- low-density a-InGaZnO$_4$ (ρ = 4.75 g/cm³), O atom (bonded to 2 Ga and 1 Zn; 2.81 Å from the defect) at an O vacancy holding one H (charge -1; as H on metal; the missing O was bonded to 1 Ga and 2 Zn; nearest metals Ga at 1.8 Å, Zn at 2.3 Å, Zn at 2.7 Å, In at 3.1 Å and Ga at 3.8 Å): r2SCAN meta-GGA (remark: such values missed their lab check; a learned potential made the glass; metals trap two of the electrons, and in HSE06 such forms are almost never as stable as charge +1) quadrupole coupling C_Q of ¹⁷O 5.42 MHz, field-gradient asymmetry η 0.36